Computed values

| compound | system | theory | remark | log10 of the gas-surface reaction rate in s⁻¹ per free site at a reactant gas pressure of 1 Torr and 400 °C | log10 of the gas-surface reaction rate in s⁻¹ per free site at a reactant gas pressure of 1 Torr and 600 °C | log10 of the gas-surface reaction rate in s⁻¹ per free site at a reactant gas pressure of 1 Torr and 800 °C | log10 of the gas-surface reaction rate in s⁻¹ per free site at a reactant gas pressure of 1 Torr and 1000 °C |
|---|---|---|---|---|---|---|---|
| Cl-covered Si(110) | reaction SiCl2(g) + Cl* → SiCl3* (insertion in a surface bond) at a surface Si atom, 1.25 nm² cell | transition-state theory on RPBE//r²SCAN+rVV10 | not checked against measurements; includes the strain of a crowded layer | -14.1 | -10.6 | -8.4 | -6.8 |